Computed values

cubic perovskite PbTiO3, Pmmm initial structure | DFT-r2SCAN | total energy with respect to the P4mm structure: 21.34 meV per atom
cubic PbZrO3, Pm-3m starting model | DFT-PBE | total energy with respect to the P4mm structure: 38.23 meV per atom
2H delafossite CuInO2 | DFT-PBE | total energy with respect to the P4mm structure: -430.5 meV per atom
cubic BaTiO3 (Pm-3m) | DFT-r2SCAN (remark: doubtful: it includes the strain energy of another functional's geometry) | total energy with respect to the P4mm structure: 2.92 meV per atom